4H-SiC(0001), with one H on each top Si atom, after adsorbing 2.0 H per nm² (0.98 nm² cell) was studied in r2SCAN+rVV10 (remark: a rebuilt layer, which a real surface needn't reach; on the hexagonally stacked one of this polytype's two terraces), where its mean Bader charge before the modification (surface C bonded to 1 H of the added atoms) equals -2.89 e, its mean Bader charge after the modification (surface C bonded to 1 H of the added atoms) equals -2.11 e, its mean length of the intact back bonds to Si before the modification (surface C bonded to 1 H of the added atoms) equals 1.879 Å and its mean length of the intact back bonds to Si after the modification (surface C bonded to 1 H of the added atoms) equals 1.931 Å.
Within r2SCAN+rVV10, the ligand transfer F* + Sn(acac)2 → acac* + SnF(acac), which hands acac to a top In atom (originally bonded to 6 F) on InF3(01-12) slab (1.17 nm² cell) is found to have a zero-point correction to the reaction energy (from the separated reactants to the separated products) of 0.00 eV.
An In atom (with a share of the trapped electrons; neighbours O at 2.11, 2.20 and 2.37 Å; nearest metal Zn at 2.81 Å; 2.67 Å from the defect) at an O vacancy holding one H (charge -1; as H on metal; the missing O was bonded to 1 In, 1 Ga and 1 Zn; nearest metals Zn at 1.6 Å, Ga at 2.1 Å, In at 2.7 Å, In at 3.6 Å and In at 3.7 Å) in a-InGaZnO4 at a low density of 5.24 g/cm³ was studied in r2SCAN ΔSCF (remark: not checked against measurements; a learned potential made the glass; metals trap two of the electrons, and in HSE06 such forms are almost never as stable as charge +1; includes a lasting rearrangement of the glass; without the cell's charged background, about 0.2 eV higher per unit of positive charge), where its core-level In 3d binding-energy shift (relative to its element's mean in the defect-free film) equals -0.18 eV.
CH2 adsorbed on Si-terminated HfSi(210) (axes b < c < a) was studied in RPBE//rev-vdW-DF2 (remark: the same calculation in rev-vdW-DF2 missed its lab check), where its formation energy (against CH4(g) and H2(g)) equals 1.07 eV.
Within HSE06-D3(BJ)//r2SCAN+rVV10, the reaction Si-H* + HfCl4 → Si-Cl* + HfHCl3 at a full inhibitor layer of butylphosphonic acid (bound by BuPO3H2 + H* → PC4H10O3* + H2; 5.1 per nm²) on silicon (100) surface, 2×1 dimer reconstruction, with one hydrogen atom on each dimer atom (1.18 nm² cell) (remark: not checked against measurements) is found to have a reaction energy (from the separated reactants to the separated products) of 2.60 eV.
Within r2SCAN-D4/SMD//B3LYP-D4, H3PO4-induced Si–O bond scission in Si(CH3)2(OH)–OH (low-k OSG cluster model) in water (3 further explicit waters, etchant at 1 mol/L, direct path with no adduct) (remark: this method missed its lab check; the change with temperature is unreliable) is found to have a log10 of the Eyring rate per bond in s⁻¹ (80 °C, 1 mol/L of etchant) of -1.6 and a log10 of the Eyring rate per bond in s⁻¹ (160 °C, 1 mol/L of etchant) of -0.8.
A surface O atom (bonded to 3 Hf, and to Hf of the adsorbate; 3.7 Å below the adsorbate-free surface's top heavy atom; one of 2 alike) beside intact adsorbed HfF4 on amorphous HfO2 surface with OH at an areal density of 6.7 nm⁻² (coverage 0.84 per nm²) was studied in r2SCAN on r2SCAN+rVV10 geometries (remark: one small patch, and a learned potential made the glass), where its Bader charge of O (ground state) equals -1.35 e, its Bader charge of O (with the core hole, counting its charge) equals -0.81 e and its range of the initial-state O 1s shifts over the like atoms (highest less lowest) equals 0.11 eV.
Within PBEsol on HSE06 geometries, the Mg_{Ga}-V_{N} associate in wurtzite GaN [#186] (charge +1, spin 1/2, about Cs symmetry, nucleus: Ga with 3 N at 1.89 Å, 3.55 Å from the atom with the most spin) (remark: this charge is never the stable one) is found to have a quadrupole coupling eQVzz/h of ⁶⁹Ga of 85.4 MHz and a net spin on the atom (in its Voronoi cell) of 0.128 electrons.
gaseous SiMe3(OEt)⁺ (doublet, cation of: ethoxytrimethylsilane) was studied in ωB97X-D3(BJ), where its highest Hirshfeld spin population on one methyl ligand equals 0.63 and its Hirshfeld spin population on the ethoxo ligand equals 0.15.
The band of the rock of CH3 bonded to N (mixed with the antisymmetric deformation of CH3 bonded to N; the highest in wavenumber of 5 such; one mode per cell) at the reacting site after the step O-H* + SiMe2(NMe2)2 → O-SiMe(NMe2)2* + CH4 on low-cristobalite SiO2(101) (single-silanol coverage: 4.9 nm⁻²) (1.6 nm² cell) was studied in r2SCAN+rVV10 (remark: such values missed their lab check in r2SCAN+rVV10; the product may have lower forms), where its harmonic wavenumber equals 1326 cm-1 and its harmonic wavenumber with D in place of H equals 1256 cm-1.
gaseous MoF2 (name: molybdenum difluoride) was studied in ωB97X-D3(BJ), where its Hirshfeld charge on the Mo atom equals 0.61 e, its Hirshfeld charge on each F atom equals -0.30 e, its Hirshfeld spin population on the Mo atom equals 3.80 and its Hirshfeld spin population on each F atom equals 0.10.
Within ωB97M-V/SMD//B3LYP-D4, the Si–O bond-breaking reaction of the OH⁻ anion with the titanium silicate cluster Si(OH)3-OTi(OH)3 in water (3 further explicit waters, etchant at 1 mol/L, associative path) (remark: this method missed its lab check; the change with temperature is unreliable; the metal has fewer neighbors than in many solids, so may react far more easily than its film; the metal may hold too few waters; forms with a further bridge, which can be much lower, were left out) is found to have a Gibbs energy barrier at 80 °C (largest rise from the reactants or any minimum reached first) of 82.9 kJ/mol and a log10 of the Eyring rate per bond in s⁻¹ (80 °C, 1 mol/L of etchant) of 0.6.
Within r2SCAN+rVV10, adsorption structure of BCl3 on bare, non-hydroxylated α-Al2O3(0001) (coverage 0.73 per nm², intact) (remark: at best metastable, as a reacted form is lower in r2SCAN+rVV10; a bond of the surface opens) is found to have a deformation energy of the surface of 2.54 eV, a deformation energy of the adsorbate of 2.83 eV, an interaction energy of the deformed adsorbate and surface of -7.45 eV, a nonlocal dispersion term of the adsorption energy of -0.37 eV, a zero-point energy change on adsorption of 0.03 eV and a highest harmonic wavenumber of the adsorbate of 1090 cm-1.
CF3CO adsorbed on Rh(111) precovered with 4.0 I per nm² (1.01 nm² cell) was studied in RPBE//rev-vdW-DF2 (remark: the same calculation in rev-vdW-DF2 missed its lab check on clean surfaces), where its formation energy (against H2O(g), CH4(g), HF(g) and H2(g)) equals 5.38 eV and its change in adsorption energy from the clean surface (positive if weaker) equals 0.28 eV.
Within ωB97X-D3(BJ), gaseous SiH(vinyl)⁻ (doublet, anion of: hydrido(vinyl)silicon) is found to have a Si-H distance (center to ligand) of 1.548 Å, a Si-C distance (center to ligand) of 1.886 Å and a C-Si-H angle of 95 degrees.
Within binary-encounter-Bethe (BEB) theory on Hartree-Fock orbitals with an ωB97M-V threshold, gaseous InMe3(CO) (name: carbonyltrimethylindium) (remark: not checked against measurements) is found to have an electron-impact ionization rate coefficient (Maxwellian electrons, kT = 2 eV) of 5.5e-16 m³/s, an electron-impact ionization rate coefficient (Maxwellian electrons, kT = 3 eV) of 3.8e-15 m³/s, an electron-impact ionization rate coefficient (Maxwellian electrons, kT = 5 eV) of 2.2e-14 m³/s and an electron-impact ionization rate coefficient (Maxwellian electrons, kT = 10 eV) of 1.1e-13 m³/s.
Within rev-vdW-DF2, an adatom of hydrogen on the (111)-oriented aluminum surface (2.0 H atoms/nm², most stable site) is found to have a vibrational frequency of H in the fixed host (lowest of three modes) of 624 cm⁻¹, a vibrational frequency of H in the fixed host (middle of three modes) of 626 cm⁻¹ and a vibrational frequency of H in the fixed host (highest of three modes) of 779 cm⁻¹.
Within r²SCAN, an O atom (bonded to 3 In; to 4 In without the defect; 2.96 Å from the defect) at interstitial H (charge -1; as H on metal; nearest metals In at 1.7 Å, In at 2.1 Å, Zn at 2.5 Å, In at 3.2 Å and In at 3.4 Å) in amorphous phase of In-Ga-Zn-O with 2:1:1 cation stoichiometry (remark: not checked against measurements; a learned potential made the glass; usually not the lowest form at this charge; includes a lasting rearrangement of the glass; without the cell's charged background, about 0.2 eV higher per unit of positive charge; with the core hole its sign may differ) is found to have an initial-state O 1s binding-energy shift (relative to its element's mean in the defect-free film) of 0.16 eV and an initial-state O 1s binding-energy shift (relative to the same atom without the defect) of -0.28 eV.
Within HSE06 at r2SCAN's lattice, an Al_{Si} center in sinoite (Si2N2O) (charge -1, C1 symmetry, atom: the defect's Al, with 1 O and 3 N as neighbours) is found to have a single-atom (Einstein) wavenumber (stiffest axis, with all other atoms held) of 569 cm-1.
the gas-phase reaction MoOBr3 → MoOBr2 + Br was studied in a collision-limit estimate on PBE0-D3(BJ) (remark: not checked against measurements), where its log10 of an upper bound on the high-pressure rate constant in s⁻¹ (200 °C) equals -13.1, its log10 of an upper bound on the high-pressure rate constant in s⁻¹ (300 °C) equals -7.9 and its log10 of an upper bound on the high-pressure rate constant in s⁻¹ (400 °C) equals -4.3.
Pd diffusion by exchange with a vacancy in NiAl [#221] (on Ni's site, paired with a vacancy of Ni) was studied in PBEsol on r2SCAN geometries (remark: not checked against measurements; an upper bound; activation energies built on it missed their lab check), where its migration barrier (in all three dimensions) equals 2.61 eV and its top of the highest hop in which the guest moves (above the lowest guest-vacancy pair) equals 2.49 eV.
Within r²SCAN, oxygen vacancy in amorphous indium–gallium–zinc oxide (In:Ga:Zn atomic ratio 4:2:3) (168-atom sample no. 5, Fermi level at the conduction band minimum, against ½O2) (remark: a learned potential made the glass; not checked against measurements) is found to have a formation energy at the most stable site (charge +2) of 1.84 eV and a formation energy at the most stable site (charge 0) of 2.66 eV.
N adatom on free-standing monolayer 2H-MoTe2 was studied in rev-vdW-DF2 (remark: the same atoms are lower as another defect; not checked against measurements), where its formation energy when neutral (from N2 gas) equals 3.75 eV.
Within HSE06 (relaxed in HSE06), an O vacancy holding two H in amorphous In2O3 (mean over sites) (remark: a learned potential made the glass; not checked against measurements; in r2SCAN it would probably ionise first at some sites) is found to have a lowest single-hop barrier (charge 0, H moves among the metals) of 0.69 eV.
Gd,Si-codoped t-Hf0.5Zr0.5O2 (P42/nmc) with 12.5% Gd and 6.25% Si on the cation sublattice and 3.12% of O sites vacant for charge compensation (stress-free, one quasi-random Hf13Zr13Gd4Si2O62 cell) was studied in r2SCAN+rVV10 (remark: this method missed its lab check; a more distorted form of the stress-free polar phase is lower; the tetragonal cell is distorted, and is tetragonal only on average), where its energy relative to the polar Pca21 phase equals -60.8 meV per formula unit.
The reaction N-H* + HfCp(NMe2)3 → N-Hf(C5H5)(NMe2)2* + HNMe2 (HfCp(NMe2)3 = (cyclopentadienyl)tris(dimethylamido)hafnium) at a full inhibitor layer of methanesulfonic acid (bound by MeSO3H + NH2* → CH3SO3* + NH3; 3.4 per nm²) on amorphous Si3N4 film surface with NH2 and NH site densities of 4.3 and 4.3 nm⁻², respectively (1.16 nm² cell, gas at 10 Pa) was studied in transition-state theory on HSE06-D3(BJ)//r2SCAN+rVV10 (remark: not checked against measurements; a spectator ligand has slipped on or left its metal; from a constrained structure, not a true saddle; its edge-sharing tetrahedra may be unusually reactive; one patch of a glass that a learned potential made; the slab has a lower form; with estimated vibrations), where its log10 of the net rate per site in s⁻¹, ignoring competing reactions (150 °C) equals -26.2, its log10 of the net rate per site in s⁻¹, ignoring competing reactions (250 °C) equals -22.0 and its log10 of the net rate per site in s⁻¹, ignoring competing reactions (350 °C) equals -19.1.
an adlayer of tmeda on Co/Si-terminated CoSi(100) (1.17 nm² cell, tmeda: tetramethylethylenediamine) was studied in rev-vdW-DF2 (remark: not checked against measurements), where its mean adsorption energy per adsorbate (negative if bound) (0.9 per nm²) equals -2.02 eV, its mean adsorption energy per adsorbate (negative if bound) (1.7 per nm²) equals -1.62 eV and its mean adsorption energy per adsorbate (negative if bound) (2.6 per nm²) equals -1.18 eV.
Within PBEsol + Boltzmann transport with a constant mean free path, In3Te4 [R-3m] (r2SCAN structure) (remark: the same calculation in r2SCAN missed its lab check; without dispersion, so weakly bound layers or chains may lie too far apart; so anisotropic that a polycrystal's value can lie far from the mean) is found to have an apparent carrier density from the size of the mean Hall coefficient at 295 K of 0.263 ×10²² cm⁻³ and a Hall mobility at 295 K per nm of mean free path of 5.90 cm²/(V s).
InP (F-43m) with Ge on 3.12% of the P sites (6.1×10²⁰ cm⁻³) (periodic array of neutral dopants, at the undoped r2SCAN+rVV10 lattice, no spin-orbit coupling) was studied in r²SCAN (remark: the same calculation in HSE06 missed its lab check), where its rise of the absorption edge (undoped host with as many holes in rigid bands) equals 0.324 eV, its optical effective mass (undoped host with as many holes in rigid bands) equals 0.512 m_e and its unscreened plasma energy (undoped host with as many holes in rigid bands) equals 1.28 eV.
the loss of SH from La(SH)3 to give La(SH)2 in the gas phase was studied in B2GP-PLYP-D3(BJ)//ωB97X-D3(BJ) (remark: not checked against measurements), where its bond dissociation energy at 0 K equals 4.00 eV.
Within PBEsol on HSE06 geometries, an N dangling bond (backed by two Si) (charge -1; 3.2 Å into the amorphous Si3N4 from the interface at the metal face (0001) of Al0.25Ga0.75N; nearest its centre are N at 0.0 Å, Si at 1.7 Å and Si at 1.7 Å) in a stack of Si3N4/Al0.25Ga0.75N structure with polar interfaces (remark: atoms' shifts narrowly missed their lab check; one small model of the interface; the defect has rebonded away from its first site) is found to have an initial-state N 1s binding-energy shift caused by the defect (one atom 0.0 Å from the defect's centre) of -0.60 eV, an initial-state Si 2p binding-energy shift caused by the defect (mean over 2 atoms 1.7 Å from the defect's centre) of -0.42 eV, an initial-state Si 2p binding-energy shift caused by the defect (one atom 1.8 Å from the defect's centre) of -0.79 eV, an initial-state N 1s binding-energy shift caused by the defect (one atom 2.4 Å from the defect's centre) of -0.63 eV, an initial-state N 1s binding-energy shift caused by the defect (one atom 2.5 Å from the defect's centre) of -0.75 eV and an initial-state N 1s binding-energy shift caused by the defect (one atom 2.8 Å from the defect's centre) of -0.33 eV.
gaseous HfCp(OH)3 (name: (cyclopentadienyl)trihydroxohafnium) was studied in B2GP-PLYP-D3(BJ)//ωB97X-D3(BJ) (remark: not checked against measurements), where its vertical ionization energy equals 9.08 eV and its adiabatic ionization energy equals 8.29 eV.